Calculated properties

Sn₅MgO₆ (Pmm2), 2D sheet, 2 ML by rVV10 -> average electron effective mass 0.66 m₀
Ga₃Al₅Te₃Se₃S₂ (Pm) by DFT-r2SCAN -> average electron effective mass 0.50 m₀